Computed values

When GeSbS in Pnna is calculated with HSE06+SOC, the undoped carriers of each sign (900 K) is 1.1e+15 per cm³.
We ran r2SCAN meta-GGA on CsNa2Be6(BO3)5 in C2 (at 300 K) and found that its lattice thermal conductivity (a) is 1.6 W/(m K).
We ran r²SCAN+rVV10 with HSE06 band edges on Gd on Zr's site in ZrNBr in R-3m (remark: 4f levels left out) and found that its transition level above valence band (0/-1) is 0.12 eV.
When ZrNb2Mn9 in R-3m is calculated with r²SCAN+SOC, the magnetic anisotropy constant is 0.53 MJ/m³ and the magnetic anisotropy energy is 0.066 meV per magnetic atom.
We ran r²SCAN+SOC on Mo2CrSi in Ama2 and found that its orbital moments (spins along c, Cr) is -0.002 μB and its orbital moments (spins along b, Cr) is 0.002 μB.
We ran r²SCAN+rVV10 on CuPN2 (100)/Na3Sb (0001) and found that its interface dipole is 2.60 eV.
When the 193Ir Mössbauer spectrum of IrPt3 in R-3m is calculated with r2SCAN meta-GGA, the quadrupole splitting (Ir) is 0.27 mm/s, the field gradient Vzz (Ir) is 1.73 ×10²¹ V/m² and the field gradient's asymmetry (Ir) is 0.00.
When Cr2SbS2 in P21/m, #11 is calculated with r2SCAN meta-GGA, the Neel temperature is 209 K.
When NaFeMo2O8 in C2/c, #15 (300 K) is calculated with r²SCAN+U, the four phonon percent of heat carrying phonons scattering is 14 and the tunnelling percent of conductivity is 33.
When the Al_Hf defect in SrHfO3 in Pnma, #62 (at the defect's most favorable μ limit) is calculated with r²SCAN with HSE06 band edges, the formation energy with Fermi level in mid gap is -0.13 eV.
When HgGeS in P3m1, #156 is calculated with r²SCAN+rVV10, the field gradient Vzz (Hg) is 2.05 ×10²¹ V/m², the field gradient's asymmetry (Hg) is 0.00, the quadrupole coupling size (Hg) is 19.2 MHz and the highest NQR line (Hg) is 9.60 MHz.
We ran r2SCAN meta-GGA on Ho3Al2 in P42/mnm and found that its field gradient Vzz (Al) is 1.38 ×10²¹ V/m², its field gradient's asymmetry (Al) is 0.63, its quadrupole coupling size (Al) is 4.89 MHz and its highest NQR line (Al) is 1.38 MHz.
When the Pd_Hf defect in non-crystalline O-Hf (33.3 at.% Hf, balance O) is calculated with HSE06 hybrid DFT (remark: this method missed its lab check; a learned potential made the glass), the standard deviation over sites of the vertical level above valence band (charge -3 to -2) is 0.52 eV and the standard deviation over sites of the vertical level above valence band (charge -4 to -3) is 0.40 eV.
When Pt2AuZn4 in Cmmm, #65 is calculated with r2SCAN meta-GGA, the daylight through a 10 nm film is 31 %.
When Au(111) on Pd2Si(0001) (Fe2P structure) is calculated with r²SCAN+rVV10, the work of separation is 2.40 J/m², the work of adhesion (at most twice the metal's surface energy) is 2.10 J/m² and the contact angle is 0 degrees.
We ran r2SCAN meta-GGA on CaB2O4(I) (300 K) and found that its median lifetime (heat carriers along the best direction) is 1.1 ps.